1. TlGdMnS3 (Cmcm): r2SCAN+rVV10 formation energy per atom -1.45 eV atom⁻¹
2. CaPd2Al4 (P42/mnm): r2SCAN formation energy per atom -0.68 eV atom⁻¹
3. Ca2La2Zn3 (R-3m): r2SCAN formation energy per atom -0.21 eV atom⁻¹
4. Y2Ni3Ga (P63/mmc): r2SCAN formation energy per atom -0.48 eV atom⁻¹
5. Ca6Pd2Si (P-62m): r2SCAN formation energy per atom -0.47 eV atom⁻¹
6. Hf4C3S (P63/mmc): r2SCAN formation energy per atom -1.28 eV atom⁻¹
7. Cu2SbCl6 (C2): r2SCAN+U+rVV10 formation energy per atom -0.78 eV atom⁻¹
8. C18H28Br2O2 (P-1): r2SCAN+rVV10 formation energy per atom -0.18 eV atom⁻¹
9. Ba3InTc2O9 (P63/mmc): r2SCAN formation energy per atom -2.38 eV atom⁻¹
10. Ra2Po3 (P-1): r2SCAN+rVV10 formation energy per atom -1.35 eV atom⁻¹
11. CsCaBr3 (I4/mcm): r2SCAN+rVV10 formation energy per atom -2.26 eV atom⁻¹
12. Ba12Pd5Ag (C2/m): r2SCAN+rVV10 formation energy per atom -0.36 eV atom⁻¹
13. Mg2SnN (P63/mmc): r2SCAN formation energy per atom -0.57 eV atom⁻¹
14. LaFeIn2 (Cmcm): r2SCAN formation energy per atom -0.26 eV atom⁻¹
15. Cs4RbAt5 (Immm): r2SCAN+rVV10 formation energy per atom -1.56 eV atom⁻¹
16. Y2TiPt4Si3 (P-4m2): r2SCAN formation energy per atom -1.17 eV atom⁻¹
17. Pd4SnSb (Pnma): r2SCAN formation energy per atom -0.47 eV atom⁻¹
18. Y2Pd4ZnGe3 (P-4m2): r2SCAN formation energy per atom -0.81 eV atom⁻¹
19. TiCoRhAl (F-43m): r2SCAN formation energy per atom -0.84 eV atom⁻¹
20. Sc2Te3 (P-31c): r2SCAN+rVV10 formation energy per atom -1.44 eV atom⁻¹
21. Cs2Cu3MnF12 (R-3m): r2SCAN+U formation energy per atom -2.42 eV atom⁻¹
22. Ti3Co2Ni (P4/mmm): r2SCAN formation energy per atom -0.38 eV atom⁻¹
23. C18H12N2O (Pc): r2SCAN+rVV10 formation energy per atom -0.03 eV atom⁻¹
24. NbRu2P12 (C2/c): r2SCAN formation energy per atom -0.48 eV atom⁻¹
25. Fe6NiP4 (P-6m2): r2SCAN formation energy per atom -0.27 eV atom⁻¹
26. SrNi2B2 (Cmcm): r2SCAN formation energy per atom -0.39 eV atom⁻¹
27. Sr2Pd2Cu15 (R-3m): r2SCAN formation energy per atom -0.09 eV atom⁻¹
28. Sr4Al6O12(SO4) (I-43m): r2SCAN formation energy per atom -3.10 eV atom⁻¹
29. ScRu2In (Fm-3m): r2SCAN formation energy per atom -0.30 eV atom⁻¹
30. Fe4NiAl5 (Pmmm): r2SCAN formation energy per atom -0.29 eV atom⁻¹
31. W3Al (Pm-3n): r2SCAN formation energy per atom -0.08 eV atom⁻¹
32. KH3P2O6 (P21/c): r2SCAN formation energy per atom -1.80 eV atom⁻¹